When the (100) face of AgCu7 [I4/mmm, tetragonal] (slab thickness = 7.3 Å) is calculated with HSE06, the theoretical band gap is 0.00 eV.

We ran HISS on the (010) face of Cd2Hg2STe3 [Cm, monoclinic] (slab thickness = 11.2 Å) and found that its theoretical band gap is 1.67 eV.

We ran r²SCAN on Hg4Zn6SeSTe8 [Cm, monoclinic] and found that its ΔH_mix relative to Hg2Zn3SeTe4 (R3m) and Hg2Zn3STe4 (R3m) is -0.166 meV atom⁻¹.

When Hf2Zr16Zn3N3 [P1, triclinic] (middle pair) is calculated with r²SCAN, the unit-cell edge length a is 7.673 Å, the unit cell dimension b is 7.738 Å, the c is 8.888 Å and the minimum distance between the two hafnium atoms is 3.419 Å.

When a neutral vacant hafnium site (VHf) in HfNi2Si2 [P4/nmm, tetragonal] (40-atom supercell) is calculated with SG4, the density of states within about 0.4 eV of the Fermi energy is 0.490 states/eV per atom.

We ran HSE12s on RhCo2NiAg2 [P1, triclinic] (remark: doubtful: the cells may be in different spin or electronic states, so their differences needn't come from the stated change) and found that its maximum local spin moment is 2.475 μB.

We ran HSE06 on the (10-10) surface of Zr2V3Ir [P63/mmc] (4.4 Å film) and found that its density of states within about 0.2 eV of the Fermi energy is 0.584 states/eV per atom.

When substitutional antimony on the tellurium site (SbTe) in Cs6OTe2 [P-3, trigonal] (1 out of 6) is calculated with r²SCAN (remark: doubtful), the total magnetic moment per cell is 1 μB.